Sn substituting for Al at the (211) twin boundary in θ-CuAl$_2$, one solute atom per 0.74 nm² by RPBE (remark: not checked against measurements) => segregation energy from a substitutional site in bulk CuAl2 (negative if bound) (most stable site) -0.10 eV